First-principles data

Crystal & Symmetry & Method & Alloy formation enthalpy from the Pnma parent compounds SrZnO$_2$ and CaZnO$_2$ [meV atom⁻¹] \\
\hline
SrCaZn$_2$O$_4$ & Pmn2$_1$, orthorhombic & DFT-PBEsol & 13.01 \\